The (210) face of Ge1 Ni1 Te1 (space group P2$_{1}$3) (NM calculation) was studied in r²SCAN, where its work function equals 4.66 eV.
Within r²SCAN, La1 N1 O4 (space group P-62m) is found to have a B$_{0}$ of 85 GPa.
Within HSE, Al2 As4 Ba3 (space group C2/c) is found to have a calculated band gap E$_{g}$ of 1.62 eV.
Within r²SCAN, Cu1 Lu3 Se7 Si1 (space group P6$_{3}$) is found to have a heat of formation of -1.42 eV atom⁻¹.